## Pd₈Si₂P (110) surface (C2/m), thickness t = 7.7 Å
r2SCAN meta-GGA results
calculated band-gap energy: 0.00 eV